formula, symmetry, system, theory, lowest Γ-point phonon frequency excluding acoustic modes (imaginary reported as negative) [cm⁻¹]
PaOBr3 (protactinium oxytribromide), "C2/m, #12", +2.4% shear strain between [100] and [010], CHGNet 0.3.0+D3(BJ) (machine-learned potential), 21.63